tetragonal (P42/nmc) Hf0.25Zr0.75O2 with Ti on 6.25% of the cation sites, stress-free, one quasi-random Zr23Hf7Ti2O64 cell
functional: r2SCAN+rVV10
remark: the cell is held, and may deform if free
effective IR-active phonon frequency: 193 cm-1